Computed values

- HfV3Si8 in Amm2, on the lattice of HfTi3Si8: DFT (PBEsol) density of electronic states g(E) within roughly 0.4 eV on either side of the Fermi level 0.597 states/eV per atom
- tetragonal Mo₅Ge₃ in I4/mcm, ε_biax = -1.6% in the (001) plane: DFT (PBE) density of electronic states g(E) within roughly 0.4 eV on either side of the Fermi level 0.692 states/eV per atom, strain energy per atom 10.82 meV per atom, average in-plane stress (tensile positive) -7.387 GPa
- monoclinic Nb₃WSi₂ in C2: AM05 density of electronic states g(E) within roughly 0.4 eV on either side of the Fermi level 0.717 states/eV per atom
- hexagonal NbVN₂ in P6̄, ε_biax = -1.5% in the (0001) plane: DFT (r2SCAN) density of electronic states g(E) within roughly 0.4 eV on either side of the Fermi level 0.126 states/eV per atom, strain energy per atom 11.28 meV per atom, average in-plane stress (tensile positive) -12.52 GPa
- Mo2Re2S5Se3 in Pm, +4.5% shear strain between [010] and [001]: WC (remark: doubtful: the cells may differ in a second way, such as a distortion that only some of them made, so their differences needn't come from the stated change) density of electronic states g(E) within roughly 0.4 eV on either side of the Fermi level 0.448 states/eV per atom
- hexagonal Zr₂S₃Se in P6̄m2: vdW-DF-cx (remark: doubtful) density of electronic states g(E) within roughly 0.4 eV on either side of the Fermi level 0.260 states/eV per atom
- trigonal HfNbSi₂C₄ in P3m1, uniaxial strain ε = -0.75% along [0001]: DFT (LDA) density of electronic states g(E) within roughly 0.4 eV on either side of the Fermi level 0.265 states/eV per atom
- orthorhombic WMo₂ReS₈ in Pmm2: PBEsol+SOC density of electronic states g(E) within roughly 0.4 eV on either side of the Fermi level 0.238 states/eV per atom